Q: What does RPBE on rescaled r²SCAN geometries give for the bound Cl–vacancy pair, with the vacancy on the W site, in cubic tungsten mononitride (WN) (space group Pm-3m) (remark: not checked against measurements; the lowest interstitial has a host atom off its site, which may take a high barrier to reach; in the undisturbed crystal it would dissolve less, bind to vacancies much more strongly and perhaps move faster)?
A: The base-10 logarithm of the number of vacancies per host atom needed to bind half of the chlorine atoms at 100 °C is -53.0, the base-10 logarithm of the number of vacancies per host atom needed to bind half of the chlorine atoms at 400 °C is -29.5 and the base-10 logarithm of the number of vacancies per host atom needed to bind half of the chlorine atoms at 800 °C is -18.6.